Calculated properties

| Formula | Space group | Method | Index of refraction along b at a wavelength of 589 nm | 589 nm refractive index along an indicatrix axis inclined at 26° to a | 589 nm refractive index for polarization 45° off the c-axis |
|---|---|---|---|---|---|
| monoclinic MgSnGe2O6 | C2/c | r2SCAN shifted to the HSE06 gap | 1.92 | 1.94 | 1.99 |